crystal  symmetry  system  method  remark  result
O2Ti-II  -  (001)-plane biaxial strain: -1.5%  Buckingham (force field)  -  energy relative to the unstrained cell 5.882 meV/atom; mean in-plane stress, positive in tension -6.459 GPa
Pb4SSe2Te  P4/mmm  -0.5% biaxial strain in the (001) plane  GFN1-xTB (tight binding)  -  energy relative to the unstrained cell 1.255 meV/atom; mean in-plane stress, positive in tension -1.507 GPa
Pt2AgAu  P2/m  +2% biaxial strain in the (001) plane  HISS  doubtful  energy relative to the unstrained cell 13.58 meV/atom
Ag2FrRbTe2  P-3m1, #164  shear strain of +1.12% between the [11-20] and [1-100] directions  r²SCAN+SOC  -  energy relative to the unstrained cell 0.247 meV/atom; shear stress 0.191 GPa
Mg5S4Te  I-4m2, #119  (001)-plane biaxial strain: +0.75%  mBEEF  -  energy relative to the unstrained cell 0.467 meV/atom; mean in-plane stress, positive in tension 0.414 GPa
As2BeMgP2Sn2  P1, #1  (001)-plane biaxial strain: +3%  DFT (r2SCAN)  -  energy relative to the unstrained cell 12.14 meV/atom; mean in-plane stress, positive in tension 2.652 GPa
Zn2CdHgS3Se  Amm2  +2.25% biaxial strain in the (100) plane  PET-OMat-S (machine-learned potential)  -  energy relative to the unstrained cell 7.714 meV/atom; mean in-plane stress, positive in tension 2.223 GPa
CsCu2BiCl6  R-3  -3% uniaxial strain along [0001]  r²SCAN+D4  -  energy relative to the unstrained cell 0.500 meV/atom; uniaxial stress, positive in tension -0.141 GPa
InSe  C2/m, #12  uniaxially strained by -1.5% along [001]  rVV10  doubtful: it relaxed to a cell whose proportions differ from the given one's by over 8%  energy relative to the unstrained cell 0.224 meV/atom; uniaxial stress, positive in tension -0.175 GPa
chlorargyrite (AgCl)  -  +1.6% [111] uniaxial strain, lateral dimensions fixed  DFT (PBEsol)  -  energy relative to the unstrained cell 1.020 meV/atom; uniaxial stress, positive in tension 0.992 GPa
Al2GaN4Sc  P-42m, #111  (001)-plane biaxial strain: +1.5%  PET-MAD-S 1.6+D3(BJ) (machine-learned potential)  -  energy relative to the unstrained cell 3.457 meV/atom; mean in-plane stress, positive in tension 3.128 GPa
Al4CO4  Cmc21  +0.75% uniaxial strain along [001]  DFT (PBEsol)  -  energy relative to the unstrained cell 0.332 meV/atom; uniaxial stress, positive in tension 1.144 GPa
Cd5Hg3S8  P3m1, #156  (0001)-plane biaxial strain: -1%  PET-MAD-S 1.6+D3(BJ) (machine-learned potential)  -  energy relative to the unstrained cell 1.398 meV/atom; mean in-plane stress, positive in tension -0.883 GPa
8H-SZn  -  -3.6% (10-10) biaxial strain, out-of-plane dimension fixed  DFT (PBEsol)  -  energy relative to the unstrained cell 30.74 meV/atom; mean in-plane stress, positive in tension -7.663 GPa
PtS6SnZr  P3m1, #156  shear strain of +1.5% between the [11-20] and [1-100] directions  PET-MAD-S 1.6+D3(BJ) (machine-learned potential)  -  energy relative to the unstrained cell 0.821 meV/atom; shear stress 0.834 GPa
SrFeCoSi2  I-4m2  +2.25% biaxial strain in the (001) plane, other dimensions held  PET-OMat-S (machine-learned potential)  -  energy relative to the unstrained cell 12.83 meV/atom; mean in-plane stress, positive in tension 5.143 GPa
SrLa2S2F4  I4/mmm  +0.5% biaxial strain in the (001) plane  PET-MAD-S 1.6 (machine-learned potential)  -  energy relative to the unstrained cell 0.406 meV/atom; mean in-plane stress, positive in tension 0.710 GPa
O12Sc5WY  P1, #1  (001)-plane biaxial strain: -2%  DFT (PBEsol)  -  energy relative to the unstrained cell 8.708 meV/atom; mean in-plane stress, positive in tension -6.149 GPa
CdPb2S5Sn2  R-3m, #166  (0001)-plane biaxial strain: +0.75%  WC  -  energy relative to the unstrained cell 0.815 meV/atom; mean in-plane stress, positive in tension 0.703 GPa
LuAgSSe  R-3m  +3% biaxial strain in the (11-20) plane  DFT (r2SCAN)  -  energy relative to the unstrained cell 7.203 meV/atom; mean in-plane stress, positive in tension 1.656 GPa
bromellite (BeO)  -  (10-10)-plane biaxial strain: +1%  PET-OMAD-S+D3(BJ) (machine-learned potential)  -  energy relative to the unstrained cell 2.088 meV/atom; mean in-plane stress, positive in tension 4.804 GPa
H5KNa2Zn  Immm, #71  (001)-plane biaxial strain: -1.5%  r²SCAN+D3(BJ)-ATM  -  energy relative to the unstrained cell 1.396 meV/atom; mean in-plane stress, positive in tension -1.219 GPa
GaIn4P2Sb3  R3m, #160  (0001)-plane biaxial strain: +1%  DFT (r2SCAN)  -  energy relative to the unstrained cell 2.047 meV/atom; mean in-plane stress, positive in tension 1.060 GPa
pyrite-type O2Zn  -  +1% (110) biaxial strain, out-of-plane dimension fixed  DFT (r2SCAN)  -  energy relative to the unstrained cell 2.211 meV/atom; mean in-plane stress, positive in tension 3.591 GPa
BaN8OSi6  Imm2, #44  (001)-plane biaxial strain: -2.4%  CHGNet 0.3.0 (machine-learned potential)  -  energy relative to the unstrained cell 14.18 meV/atom; mean in-plane stress, positive in tension -7.926 GPa
Ga2SSe  R3m, #160  +2% (0001) biaxial strain, out-of-plane dimension fixed  r²SCAN+D3(BJ)  -  energy relative to the unstrained cell 7.189 meV/atom; mean in-plane stress, positive in tension 2.574 GPa
Al2Mg2S2Se3  P-3m1, #164  uniaxially strained by -3% along [1-100]  rVV10  -  energy relative to the unstrained cell 5.526 meV/atom; uniaxial stress, positive in tension -2.561 GPa
BaCu2GeSe4  I222, #23  (001)-plane biaxial strain: +1.5%  DFT (LDA)  -  energy relative to the unstrained cell 2.622 meV/atom; mean in-plane stress, positive in tension 1.193 GPa
BaIrO6Si  P312, #149  +2% [11-20] uniaxial strain, lateral dimensions fixed  SevenNet-l3i5 (machine-learned potential)  -  energy relative to the unstrained cell 3.556 meV/atom; uniaxial stress, positive in tension 3.968 GPa
CuLa3Se7Sn  P63, #173  (0001)-plane biaxial strain: +2.4%  DFT (r2SCAN)  -  energy relative to the unstrained cell 7.191 meV/atom; mean in-plane stress, positive in tension 1.838 GPa
CdLiPTe4  I-4, #82  uniaxially strained by -2.4% along [110]  DFT (PBEsol)  -  energy relative to the unstrained cell 0.776 meV/atom; uniaxial stress, positive in tension -0.334 GPa
K2CdSnS4  I-42m  +0.5% biaxial strain in the (110) plane  DFT (r2SCAN)  -  energy relative to the unstrained cell 0.261 meV/atom; mean in-plane stress, positive in tension 0.323 GPa